PBEsol on r2SCAN geometries gives silicon diffusing by the vacancy mechanism in NNb in P-6m2, no. 187 (occupying the N lattice site, associated with a missing N atom) (remark: not checked against measurements; activation energies built on it missed their lab check) an E_m in the (001) plane of 3.32 eV, an upper bound on the 3D migration barrier of 5.80 eV and a maximum saddle-point energy of the dopant-moving jumps, with the lowest dopant–vacancy pair as zero of 2.20 eV.
DFT-r2SCAN gives Y,Ti-codoped polar orthorhombic (Pca2_1) ZrO2 with Y on 6.25% and Ti on 3.12% of the cation sites and compensating vacancies on 1.56% of the O sites (no applied stress, random alloy modelled by one Zr29Y2TiO63 SQS, single-domain, axis convention: 1 the longest axis, 3 parallel to P on the fluorite-referenced branch) (remark: not checked against measurements; functionals disagree widely) an e33 of -1.60 C m⁻².
ωB97M-V//ωB97X-D3(BJ) predicts that the reactant complex of the gas-phase reaction Mo(MeCp)(CO)(NO) + cyclo[NHSiH2NHSiH2] → MoH(cyclo[NSiH2NHSiH2])(MeCp)(CO)(NO) (singlet; second reactant: a molecular model of a silazane ring of two Si; surface modeled: silicon nitride) (remark: not checked against measurements; a structure keeps a stray imaginary mode) has a relative enthalpy at 298 K (vs. separated reactants) of -162.0 kJ/mol.
r2SCAN-D4//ωB97X-D3(BJ) predicts that gaseous AlCl2(OtBu) (name: (tert-butoxo)dichloroaluminium) (remark: not checked against measurements; an electronic state is unsure) has a first vertical ionization energy of 9.89 eV.
ωB97M-V//r2SCAN+rVV10 gives the reaction N-H* + Mo(PhEt)2 → N-Mo(PhEt)(PhEt·H)* (Mo(PhEt)2 = bis(ethylbenzene)molybdenum) on amorphous Si3N4, surface groups: 4.3 NH2/nm² + 4.3 NH/nm² (surface cell area 1.16 nm²) (remark: not checked against measurements; a structure isn't fully relaxed; its edge-sharing tetrahedra may be unusually reactive; one patch of a glass that a learned potential made; the slab has a lower form) an energy of the adsorbed products relative to the separated reactants, with surface annealing of 0.16 eV.
DFT-r2SCAN gives zinc blende AlN doped with 25% In on the cation sites (stress-free, Al36In12N48 SQS supercell, one configuration) (remark: the same calculation in HSE06 missed its lab check) a calculated E_gap (counting any defect levels) of 2.72 eV.
r2SCAN+rVV10 gives the reaction MoO2Cl2 → MoO2Cl* + Cl* at a full inhibitor layer of benzotriazole (bound by benzotriazole → C6H5N3*; 2.0 per nm²), less one molecule per cell, on clean molybdenum (110) surface (surface cell area 1.54 nm²) (remark: not checked against measurements) an energy of the adsorbed products relative to the separated reactants of -5.50 eV.
PBEsol on rescaled r2SCAN geometries gives cleavage through a sheet of Be on Si sites in the (111) plane of Si in Fd-3m (1.95 Be per nm² or 1 per 4 primitive cells of the plane, neutral cell, cut between atomic planes 2.36 Å apart) (remark: not checked against measurements; may depend on the slab's thickness; less certain, as the guest may lift the face's reconstruction) a change in relaxed work of separation per Be atom (bulk-to-surface segregation energy, negative if embrittling) of -1.62 eV, a relative change in relaxed cleavage energy compared with the pristine crystal of -17.9 % and a relaxed work of separation W_sep (both surfaces combined) of 2.33 J/m2.
r2SCAN + T-matrix and Boltzmann transport gives an O_i center in c-BN (N_defect = 1e20 cm^-3, charge state -2, free-carrier scattering omitted) (remark: this method missed its lab check on dopants that give free carriers; the defect's scattering is probably a little low) a phonon thermal conductivity at 300 K including only the defect's force-constant perturbation and not its mass of 305 W m⁻¹ K⁻¹.
DFT-HSE06 gives an O vacancy near the interface of amorphous HfO2 on amorphous In2O3 (2.0 Å into the amorphous HfO2 from interface 1) (remark: one site in one model; shallow levels aren't counted; a lower structure may be missing) a stable defect charge from VBM to CBM of amorphous In2O3 of 2 e.
r2SCAN+rVV10 gives N-doped monoclinic ZrO2 (P21/c) with N on 3.12% of anion sites and charge-compensating vacancies on 1.56% of O sites (epitaxially matched to polar-phase (111) at -2% in-plane biaxial strain, oriented to minimize its own energy, Zr32O61N2 cell) (remark: the monoclinic phase is strongly distorted) an average QTAIM atomic charge of Zr of 2.67 e, an average QTAIM atomic charge of N of -1.70 e and an average QTAIM atomic charge of O of -1.35 e.
r2SCAN+rVV10 predicts that the reaction O-H* + MoO2Br2 → O-MoO2Br* + HBr on methylated amorphous SiO2 with 2.8 × 10¹⁴ Si-CH3/cm² and 1.4 × 10¹⁴ OH/cm² (SiOCH model) (surface cell area 1.45 nm²) (remark: one patch of a glass that a learned potential made; the slab may have a lower form) has a Bader charge of the reacting O atom at the transition state of -1.41 e, a Bader charge of the reacting H atom at the transition state of 0.42 e, a Bader charge of the reacting Mo atom at the transition state of 2.48 e and a Bader charge of the reacting Br atom at the transition state of -0.44 e.
HISS gives N on Si's site with added H near the interface of pseudomorphic Si0.75Ge0.25 on Si(001) (3.7 Å into the Si from interface 1) (remark: one site in one model; shallow levels aren't counted) a stable charge state q for E_F anywhere in the Si0.75Ge0.25 band gap of 0.00 e.
DFT-r2SCAN gives an In atom (with a share of the trapped electrons; neighbours O at 2.12, 2.13, 2.13 and 2.14 Å; nearest metal In at 2.89 Å; 2.88 Å from the defect) at interstitial H (charge -1; as a hydroxyl; nearest metals Zn at 2.4 Å, Zn at 2.4 Å, Ga at 2.5 Å, Zn at 2.6 Å and Ga at 2.8 Å) in amorphous multicomponent oxide with In, Ga and Zn cations in a mole ratio of 4:2:3 (remark: such values missed their lab check, which had only other elements; a learned potential made the glass; it may ionize in a larger cell; metals trap two of the electrons, and in HSE06 such forms are almost never as stable as charge +1) a quadrupole coupling constant C_Q of ¹¹⁵In of 217 MHz and an asymmetry parameter of the nuclear quadrupole interaction of 0.57.
CCSD(T)//ωB97X-D3(BJ) gives the gas-phase dissociative electron attachment e⁻ + GeHMe2 → GeMe2⁻ + H (remark: not checked against measurements) a reaction threshold energy from thermochemistry at 0 K of 1.76 eV.
DFT-r2SCAN predicts that Pca2₁ ZrO2 with 6.25% Si on the cation sites (fully relaxed, one Zr30Si2O64 SQS, lowest unconstrained polarization switching pathway found for 32 f.u.) (remark: not checked against measurements; the path passes a structure below both polar states) has a polarization reversal barrier of 3.9 meV per formula unit.
DFT-r2SCAN gives the 13 non-hydroxyl O atoms (those within 4 Å of the defect) at interstitial H (charge +1; as a hydroxyl; nearest metals Ga at 2.3 Å, Zn at 2.5 Å, Zn at 2.9 Å, In at 3.0 Å and In at 3.1 Å) in amorphous multicomponent oxide with In, Ga and Zn cations in a mole ratio of 2:2:1 (remark: not checked against measurements; a learned potential made the glass; without the cell's charged background, about 0.2 eV higher per unit of positive charge) an average initial-state O 1s core-level binding energy shift relative to the same atoms in the defect-free structure of 0.12 eV.
ωB97M-V//r2SCAN+rVV10 predicts that the reaction O-H* + MoO2Cl2 → O-MoO2Cl* + HCl at a full inhibitor layer of butyltrihydroxysilane (bound by Si(nBu)(OH)3 + OH* → SiC4H11O3* + H2O; 3.6 per nm²) on a-Al2O3 (7.2 OH/nm²) (surface cell area 1.11 nm²) (remark: not checked against measurements; one patch of a glass that a learned potential made; the separated products may be too high; the slab has a lower form) has a reaction energy from the separated reactants to the separated products of -0.13 eV.
DFT-HSE06 gives V_O near the interfaces of a HfO2/SiO2 bilayer on Si(001) (3.5 Å into the amorphous HfO2 from interface 2, the first interface of SiO2 with HfO2, at a site bonded to 3 Hf, Fermi level at the VBM of Si, against O2 molecules) (remark: one site in one model; the defect moves or rebonds away from this site; a lower structure may be missing; not checked against measurements) an E_form(q = +2) of 3.10 eV.
r2SCAN-D4/SMD//B3LYP-D4 gives Si–O bond scission by H3PO4 in water for the SiH3–OSiH3 cluster model of hydrogen silsesquioxane (HSQ) (3 more waters included explicitly, 1 mol dm⁻³ etchant, proceeds directly with no adduct) (remark: this method missed its lab check; the change with temperature is unreliable; a lower path may exist) a log10 of the Eyring rate constant per bond (s⁻¹) at 80 °C and 1 M etchant of 3.6 and a log10 of the Eyring rate constant per bond (s⁻¹) at 160 °C and 1 M etchant of 3.6.
ωB97X-D3(BJ) gives the transition state of the gas-phase reaction Hf(CH3)2Cp2 + cyclo[OSiH2OSiH2OSiH2OSiH2] → Hf(OSiH2OSiH2OSiH2OSiH2CH3)(CH3)Cp2 (singlet path; second reactant: a molecular model of a siloxane ring of four Si; surface modeled: silica) an incipient Si–C bond distance of 2.31 Å and a Mayer bond index for the forming Si-C bond of 0.49.
rev-vdW-DF2//r2SCAN+rVV10 gives ZnEt2 adsorbed on Ge(100)-(2×1), with one OH and one H on each dimer, and every OH on the same side of the row (coverage 0.78 per nm², reacted: split into ZnC2H6O (with OH from the surface, on O) and C2H5 (on Ge), 1 Zn-C bond opened) (remark: not checked against measurements; other products may be lower) an E_ads for reactive adsorption from the gas phase (negative if exothermic) of -1.34 eV.
HISS predicts that N_O in low-density a-InGaZnO4 (5.24 g/cm³) (4-fold O site, pre-defect distances 1.99/2.00 Å to Zn and 2.05/2.16 Å to In) (remark: a learned potential made the glass; not checked against measurements, and a related check on crystals missed; one site in one model) has an E_CBM - E(-/+) of 1.32 eV and an E(-/+) - E_VBM of 1.96 eV.
DFT-HSE06 gives a V_In center in c-In2O3 (q = +2, S = 3/2, 6-fold coordinated In site with a mean O–In distance of 2.19 Å, approximate C2 symmetry) (remark: a lower, rearranged state exists; the state is in doubt; the ground state is unsure) a net unpaired spin on all indium atoms combined of -0.04 electrons and a net unpaired spin on all oxygen atoms combined of 3.04 electrons.